Q: What does r2SCAN ΔSCF give for a Zn atom (neighbours O at 1.93, 2.00 and 2.01 Å; H at 1.65 Å; nearest metal Zn at 2.66 Å; 1.65 Å from the defect) at an O vacancy holding one H (charge -1; as H on metal; the missing O was bonded to 2 Ga and 1 Zn; nearest metals Ga at 1.6 Å, Ga at 1.7 Å, Zn at 2.1 Å, Zn at 2.6 Å and Zn at 3.5 Å) in a-Ga-Zn-O (cation ratio Ga:Zn = 1:2) (remark: not checked against measurements; a learned potential made the glass; metals trap two of the electrons, and in HSE06 such forms are almost never as stable as charge +1; without the cell's charged background, about 0.2 eV higher per unit of positive charge)?
A: The Zn 2p chemical shift in binding energy, referenced to the average of all Zn sites in the defect-free film is -0.26 eV.